DFT results

| Formula | Theory | Remark | E_ads (vs. isolated atom, negative = bound) [eV] |
|---|---|---|---|
| individual Al atom on the (100) surface of Ta | RPBE | the same calculation in r2SCAN+rVV10 missed its lab check on metal adatoms | -3.817 |
| single Ni adatom on 1.5% biaxially tensile-strained Cu(110) | RPBE | the same calculation in r2SCAN+rVV10 missed its lab check on metal adatoms; the adatom is metastable, as it's lower once it enters or rearranges the surface | -3.273 |
| a single Au adatom on W(211) | RPBE | the same calculation in r2SCAN+rVV10 missed its lab check on metal adatoms | -3.395 |